1. zinc-blende Si0.5Sn0.5: LDA volume 26.2 Å^3/atom
2. Ga4Al3As7 (Cm), neutral Ga vacancy (site 3 of 4), 42-atom cell: PBEsol largest single-site spin moment (m_max) 0.098 μB
3. LiInBr2I2 (P2/m, #10), sheet, 2-layer slab: HSE06@PBE electron affinity χ 4.91 eV
4. LiSc2Ga2(100) (P4/mbm, #127), 10.3-Å-thick slab: rev-vdW-DF2 density of states within about 0.2 eV of the Fermi energy 0.997 states/eV per atom
5. PbO (lead(II) oxide), neutral Pb-site vacancy in a sheet, 36-atom host supercell: r2SCAN net magnetic moment of the simulation cell (spin only) 2 μB, largest single-site spin moment (m_max) 0.134 μB
6. RuS2 (ruthenium disulfide) (Pnnm, #58), (001) surface plane, 9.0-Å-thick slab: r2SCAN ionization potential (IP) 4.98 eV
7. ZnO (P42/mnm), (100) surface, 5.6 Å film: LDA electron affinity χ 4.23 eV; vs experimental value: ZnO (P63mc): electron affinity 4.2 eV (approximate value)
8. β-TaNO(001), 10.1-Å-thick slab: LDA electron affinity χ 5.49 eV
9. theophrastite (H2NiO2), neutral O-site vacancy, 45-atom supercell, referenced to the pure elements: rev-vdW-DF2 formation enthalpy 3.34 eV
10. Fe3Sn (P63/mmc), (0001) surface, 6.4 Å film: r2SCAN (remark: doubtful) density of states within about 0.2 eV of the Fermi energy 0.834 states/eV per atom, near-E_F spin polarization -59.71 %
11. Ag4Zn2Si2S5O3 (P1, #1): MACE-MPA-0+D3(BJ) (machine-learned potential) formation energy from the elements -0.92 eV per atom
12. YMn6Sn2Ge4 (P-6m2, #187): MACE-MPA-0 (machine-learned potential) speed of sound (shear waves, polycrystal) 3.038 km s⁻¹, Debye temperature from elastic constants 395.4 K
13. hercynite (iron aluminate): PBE largest single-site spin moment (m_max) 3.483 μB
14. TlI (thallium iodide) (Cmcm, #63): rev-vdW-DF2 formation energy from the elements -0.86 eV per atom; vs experimental value: formation enthalpy -123.8 kJ/mol (298 K)
15. Al3In3S7 (Pm): optB88-vdW theoretical band-gap energy 0.00 eV
16. 2H-tungsten ditelluride (P63/mmc, #194), sheet, 2-layer slab: MS2 (remark: doubtful) electron band mass 0.31 m_0